With r²SCAN+rVV10, we obtain for AgBr$_6$K$_2$Y (space group P2$_1$/c, #14) a mean net atomic charge of K from Bader analysis of 0.85 e, a mean net atomic charge of Ag from Bader analysis of 0.56 e, a mean net atomic charge of Y from Bader analysis of 2.08 e and a mean net atomic charge of Br from Bader analysis of -0.72 e.